{"formula": "F4 Pb1", "sg": "No. 139", "case": "two-dimensional structure, 2 layers thick", "xc": "DFT (LDA)", "cleavage energy [J/m2]": 0.48}
{"formula": "zeta′-Au5Sn", "sg": "No. 155", "case": "Sn-site In, sublattice concentration 1/4", "xc": "DFT (LDA)", "remark": "doubtful", "energy of substitution [eV]": -0.15}
{"formula": "L12 Fe3Ni(111) surface", "sg": "No. 221", "case": "4.0-Å-thick slab", "xc": "DFT-PBEsol", "nearest-neighbor distance averaged over all atoms [angstrom]": 2.455, "height difference between the highest and lowest nuclei in the film [angstrom]": 2.109, "shortest nearest-neighbor distance [angstrom]": 2.454}
{"formula": "Re1 Ta1", "sg": "No. 65", "case": "Ta-site Nb, sublattice concentration 1/16", "xc": "DFT-PBE", "DOS within ~0.4 eV of EF [states/eV per atom]": 0.515}
{"formula": "Bi2 Fe1 La1 O6", "sg": "No. 146", "case": "neutral Bi vacancy (3-fold site), 30-atom simulation cell", "xc": "DFT-PBEsol", "total magnetization of the cell [Bohr magnetons]": 10, "maximum local spin moment [Bohr magnetons]": 3.701}
{"formula": "In2 S1 Te1(100) surface", "sg": "No. 31", "case": "8.4-Å-thick slab", "xc": "DFT-PBEsol", "γ_surf [J/m2]": 0.32}
{"formula": "Si3 Sn1", "sg": "No. 115", "case": "neutral Si-on-Sn antisite defect, +1.6% biaxial strain in the (001) plane, 32-atom supercell", "xc": "HSE06@PBE", "calculated largest energy gap near the Fermi level [eV]": 0.906, "calculated occupied-unoccupied gap [eV]": 0.906}
{"formula": "Pt3TeSe5", "sg": "P3m1", "case": "Bi substituting for Pt (site 2 of 3), 1 in 12", "xc": "r2SCAN+D3(BJ)", "energy of substitution [eV]": 1.09}
{"formula": "Al1 C1 Nb1 Ti1(11-20) surface", "sg": "No. 186", "case": "6.2-Å-thick slab", "xc": "PET-MAD-S 1.6 (machine-learned potential)", "γ_surf [J/m2]": 2.68}
{"formula": "ferroelectric orthorhombic HfO2", "xc": "SevenNet-l3i5+D3(BJ) (machine-learned potential)", "ΔHf [eV atom⁻¹]": -3.61, "lab value": "HfO2 (monoclinic, P21/c): formation enthalpy = -1145 kJ/mol"}
{"formula": "As1 B12 P1", "sg": "No. 160", "xc": "PBEsol+D3(BJ)", "transverse wave speed cT in a polycrystalline solid [km s⁻¹]": 7.588, "Debye temperature from elastic constants [K]": 1204}
{"formula": "Ag3 Cu3 Sn2", "sg": "No. 25", "xc": "rev-vdW-DF2", "DOS within ~0.4 eV of EF [states/eV per atom]": 0.266}